crystal, case, theory, "fluorine-carbon distance in the transition-state geometry, for the bond that breaks [angstrom]", lower bound on the imaginary frequency of the transition state [1/cm]
bare Re(0001), "etch step CH3F(g) → CH3 (on 3 Re) + F (on 3 Re) (CH3F breaking its C-F bond), 1.05 nm² cell", r²SCAN+rVV10, 1.94, 526